Computed values

the wet-etch step in which aqueous H2O2 breaks the Sn-O bond of the SnO2 cluster model Sn(OH)3-OSn(OH)3 while keeping its own O-O bond (microsolvated by 3 additional H2O, etchant at 1 M, associative route (new group binds the metal first), not the lowest identified) was studied in LC-ωPBE-D3(BJ)/SMD//B3LYP-D4 (remark: this method missed its lab check; rough, as a constrained structure stands in for a saddle; the metal has fewer neighbors than in many solids, so may react far more easily than its film; the metal may hold too few waters; ωB97M-V's barriers on metals are below measured ones; forms with a further bridge, which can be much lower, were left out), where its Gibbs energy barrier at 25 °C (largest rise from the reactants or any minimum reached first) equals 45.6 kJ/mol. NH3-facilitated water attack on cluster-modeled TiO2 (Ti(OH)3-OTi(OH)3) with Ti-O bond rupture in an aqueous medium (hydrolytic pathway, 1 M etchant, 3 added explicit waters) was studied in PBE0-D3(BJ)/SMD//B3LYP-D4 (remark: this method missed its lab check; B3LYP-D4 and ωB97M-V disagree, so the saddle may be misplaced; the metal has fewer neighbors than in many solids, so may react far more easily than its film; the metal may hold too few waters; ωB97M-V's barriers on metals are below measured ones; forms with a further bridge, which can be much lower, were left out), where its Gibbs energy barrier at 25 °C (largest rise from the reactants or any minimum reached first) equals 50.5 kJ/mol and its log10 of the Eyring rate per bond in s⁻¹ (25 °C, 1 mol/L of etchant) equals 3.9. Within PBE0-D3(BJ)/SMD//B3LYP-D4, HF2⁻ attack on a Si(OSiH3)F2-OSiH3 cluster representing SiO2 with Si–O bond rupture in aqueous medium (4 additional explicit waters, etchant concentration 1 mol/L, associative mechanism, alternative to the lowest-energy path located) (remark: this method missed its lab check) is found to have a Gibbs energy barrier at 25 °C (largest rise from the reactants or any minimum reached first) of 41.9 kJ/mol. Within LC-ωPBE-D3(BJ)/SMD//B3LYP-D4, Si–O scission (cluster: Si(CH3)F2-OSiH3, model for: low-k SiCOH, etchant: aq. HF with H3O⁺) (3 more waters included explicitly, 1 mol dm⁻³ etchant with its components already associated, proceeds associatively) (remark: this method missed its lab check) is found to have a Gibbs energy barrier at 25 °C (largest rise from the reactants or any minimum reached first) of 69.7 kJ/mol and a log10 of the Eyring rate per bond in s⁻¹ (25 °C, 1 mol/L of preassociated etchant) of 0.6. Within ωB97M-V/C-PCM//B3LYP-D4, germanium–fluorine bond scission in Ge(OH)3-F on reaction with HF2⁻ under aqueous conditions (3 extra explicit H2O, [etchant] = 1 M, associative pathway) (remark: this method missed its lab check) is found to have a Gibbs energy barrier at 25 °C (largest rise from the reactants or any minimum reached first) of 24.3 kJ/mol and a log10 of the Eyring rate per bond in s⁻¹ (25 °C, 1 mol/L of etchant) of 8.5. Within PBE0-D3(BJ)/SMD//B3LYP-D4, aqueous H2O2 with NH3 oxidizing the Si-Si bond of the Si native-oxide model cluster SiH(OSiH3)(SiH3)-SiH3 (3 additional explicit water molecules, 1 M preassociated etchant, stepwise oxidation) (remark: this method missed its lab check) is found to have a Gibbs energy barrier at 25 °C (largest rise from the reactants or any minimum reached first) of 40.1 kJ/mol and a log10 of the Eyring rate per bond in s⁻¹ (25 °C, 1 mol/L of preassociated etchant) of 5.8. Within PBE0-D3(BJ)/SMD//B3LYP-D4, Ge–Ge bond breaking in Ge(OH)3–GeH3 by F⁻ accompanied by NH4⁺ in aqueous medium, a molecular model of germanium (3 more waters included explicitly, 1 mol dm⁻³ etchant with its components already associated, proceeds associatively) (remark: this method missed its lab check; ωB97M-V's barriers for Ge and SiGe are far above those from measured etch rates) is found to have a Gibbs energy barrier at 25 °C (largest rise from the reactants or any minimum reached first) of 127.4 kJ/mol and a log10 of the Eyring rate per bond in s⁻¹ (25 °C, 1 mol/L of preassociated etchant) of -9.5. Within ωB97M-V/C-PCM//B3LYP-D4, In–As bond scission in In(OH)2(H2O)-AsH2, a molecular model of InAs, via acidic hydrolysis with H3O⁺ in water (+1 explicit H2O, [etchant] = 1 M, hydrolytic route) (remark: this method missed its lab check; the metal has fewer neighbors than in many solids, so may react far more easily than its film; the metal may hold too few waters; with so few waters the barrier may be far off; ωB97M-V's barriers on metals are below measured ones) is found to have a Gibbs energy barrier at 25 °C (largest rise from the reactants or any minimum reached first) of 142.1 kJ/mol and a log10 of the Eyring rate per bond in s⁻¹ (25 °C, 1 mol/L of etchant) of -12.1. Within r²SCAN-D4/SMD//B3LYP-D4, the H2O2-induced oxidation in water of the Cd–S linkage in a Cd(OH)(H2O)2–SH cluster representing CdS (explicit solvation by 3 extra waters, 1 molar etchant, oxidation in more than one elementary step) (remark: this method missed its lab check; the metal has fewer neighbors than in many solids, so may react far more easily than its film; the metal may hold too few waters; ωB97M-V's barriers on metals are below measured ones) is found to have a Gibbs energy barrier at 25 °C (largest rise from the reactants or any minimum reached first) of 68.5 kJ/mol and a log10 of the Eyring rate per bond in s⁻¹ (25 °C, 1 mol/L of etchant) of 0.8. Within r²SCAN-D4/SMD//B3LYP-D4, H2PO4⁻ attack on an Al(OH)2(H2O)-OAl(OH)2(H2O) cluster representing Al2O3 with Al–O bond rupture in aqueous medium (microsolvated by 3 additional H2O, etchant at 1 M, associative route (new group binds the metal first), not the lowest identified) (remark: this method missed its lab check; the metal has fewer neighbors than in many solids, so may react far more easily than its film; the metal may hold too few waters; ωB97M-V's barriers on metals are below measured ones; forms with a further bridge, which can be much lower, were left out) is found to have a Gibbs energy barrier at 25 °C (largest rise from the reactants or any minimum reached first) of 29.8 kJ/mol. Within ωB97M-V/SMD//B3LYP-D4, OH⁻ attack on a SiF3-Ge(SiH3)3 cluster representing SiGe with Si–Ge bond rupture in aqueous medium (3 additional explicit waters, etchant concentration 1 mol/L, associative mechanism, alternative to the lowest-energy path located) (remark: this method missed its lab check; rough, as a constrained structure stands in for a saddle; ωB97M-V's barriers for Ge and SiGe are far above those from measured etch rates) is found to have a Gibbs energy barrier at 25 °C (largest rise from the reactants or any minimum reached first) of 39.1 kJ/mol. the aqueous cleavage of the Si-N bond of Si(OSiH3)(NH2)2-NHSiH3 (a cluster model of silicon oxynitride) by OH⁻ with N(CH3)4⁺ (3 further explicit waters, etchant at 1 mol/L, its parts already together, associative path) was studied in r²SCAN-D4/SMD//B3LYP-D4 (remark: this method missed its lab check; probably overstates the barrier, as another protonated group would leave first; ωB97M-V's Si-N barriers are far below those from measured etch rates), where its Gibbs energy barrier at 25 °C (largest rise from the reactants or any minimum reached first, even off the path) equals 61.4 kJ/mol and its log10 of the Eyring rate per bond in s⁻¹ (25 °C, 1 mol/L of preassociated etchant) equals 2.0. Within ωB97M-V/C-PCM//B3LYP-D4, the aqueous Zn(OH)(H2O)2-SeH + HF reaction (Zn–Se cleavage, ZnSe cluster model) (microsolvated by 3 extra waters, 1 mol/L etchant, metal binds the entering ligand first) (remark: this method missed its lab check; the metal has fewer neighbors than in many solids, so may react far more easily than its film; the metal may hold too few waters; ωB97M-V's barriers on metals are below measured ones) is found to have a Gibbs energy barrier at 25 °C (largest rise from the reactants or any minimum reached first) of 63.6 kJ/mol and a log10 of the Eyring rate per bond in s⁻¹ (25 °C, 1 mol/L of etchant) of 1.7. Si nitride Si-N scission by H3PO4 (Si(NH2)2(OH)-NHSiH3 cluster, aqueous phase) (3 additional H2O treated explicitly, etchant at 1 mol dm⁻³, associative route as a second alternative to the lowest found) was studied in PBE0-D3(BJ)/SMD//B3LYP-D4 (remark: this method missed its lab check; ωB97M-V's Si-N barriers are far below those from measured etch rates), where its Gibbs energy barrier at 25 °C (largest rise from the reactants or any minimum reached first) equals 51.1 kJ/mol. Si(CH2CH2CF3)(CH3)2-OSiH3 (cluster model of a silylated oxide or low-k film) undergoing Si-O bond cleavage by H3PO4 in water (3 additional explicit water molecules, 1 M etchant, direct pathway without adduct formation) was studied in r²SCAN-D4/SMD//B3LYP-D4 (remark: this method missed its lab check), where its Gibbs energy barrier at 25 °C (largest rise from the reactants or any minimum reached first) equals 103.6 kJ/mol and its log10 of the Eyring rate per bond in s⁻¹ (25 °C, 1 mol/L of etchant) equals -5.4. the aqueous cleavage of the Hf-O bond of Hf(OH)3-OY(OH)2(H2O) (a cluster model of doped or mixed HfO2) by F⁻ (microsolvated by 3 extra waters, 1 mol/L etchant, metal binds the entering ligand first) was studied in LC-ωPBE-D3(BJ)/SMD//B3LYP-D4 (remark: this method missed its lab check; the metal has fewer neighbors than in many solids, so may react far more easily than its film; the metal may hold too few waters; ωB97M-V's barriers on metals are below measured ones; forms with a further bridge, which can be much lower, were left out), where its Gibbs energy barrier at 25 °C (largest rise from the reactants or any minimum reached first) equals 50.4 kJ/mol and its log10 of the Eyring rate per bond in s⁻¹ (25 °C, 1 mol/L of etchant) equals 4.0.